First-principles data

| crystal | space group | functional | real relative permittivity (n² − k²) at 633 nm | Im(ε) at 633 nm |
|---|---|---|---|---|
| Cu₆NiZn₅ | Immm | r2SCAN meta-GGA | -18 | 10 |
| Al₂Mg₃Pd₄ | P-3m1 | r2SCAN meta-GGA | -8.2 | 4.9 |
| B₆Ni₂₁Zr₂ | Fm-3m | r2SCAN meta-GGA | -0.70 | 20 |
| AlAs₂Sc₆ | P-62m | r2SCAN meta-GGA | 1.3 | 19 |
| La2Ni2Ge2C | C2/m | r2SCAN meta-GGA | 1.9 | 16 |
| HfRhPdAu | Pmmm | r2SCAN meta-GGA | 30 | 34 |
| GeIr₅Ti₂ | Pbam | r2SCAN meta-GGA | 27 | 32 |
| SnY₂Zn₅ | Cmcm | r2SCAN meta-GGA | -3.2 | 22 |
| CN₃Ta₄ | Pm-3m | r2SCAN meta-GGA | -27 | 9.6 |
| B₄Ca₂CoIr₂Rh₂ | Fmmm | r2SCAN meta-GGA | 3.4 | 22 |
| Ag₅S | Cmmm | r2SCAN meta-GGA | 1.9 | 18 |
| GePdSr | P2₁/c | r2SCAN meta-GGA | -2.6 | 16 |
| Nb₄O₆Sr | P4/mmm | r2SCAN meta-GGA | 7.7 | 14 |
| As₄Ti₂W₃ | Cm | r2SCAN meta-GGA | 5.0 | 21 |
| ordered Sr₀.₇₅Ca₀.₂₅ | Pm-3m | r2SCAN meta-GGA | -8.7 | 4.8 |
| AgAuIn₂Pd₂Zr₂ | P-4m2 | r2SCAN meta-GGA | 0.76 | 12 |